Calculated properties

1. an O vacancy with added F near the interface of amorphous Al2O3 on amorphous InGaZnO4, 2.0 Å into the amorphous Al2O3 from interface 1: DFT (r2SCAN) (remark: one site in one model; not checked against measurements) detachment energy of fluorine as a free atom, with the charge state staying at +1 7.06 eV